Computed values

crystal  case  theory  remark  magnitude of the change on doping in the vacuum-level step [eV]
freestanding ZrO2 membrane with (101) faces and 6 cation layers, derived from the tetragonal P42/nmc polymorph  (hkl) on the 3.6 × 3.6 × 5.2 Å cell, 2 H2O taken up per face, 1 Sr replacing Zr plus 1 O vacancy per 45 Å² in-plane cell, dopants in the mid-film layers  r2SCAN+rVV10  not checked against measurements; includes a rearrangement of a face; sensitive to the arrangement of H  0.13